Computed values

formula	symmetry	case	method	result
Al2TeS2	I41md	-	HSE	calculated smallest direct gap 3.63 eV
scandium zirconium nitride (Sc3Zr2N4)	C2/m, no. 12	-	r²SCAN	enthalpy of formation -1.9 eV atom⁻¹
HfGe2	Cmcm	(010) surface	r²SCAN	γ_surf 1.3 J/m^2
post-titanite CaGe2O5	-	-	r2SCANh	magnetization M 0.0 μB per atom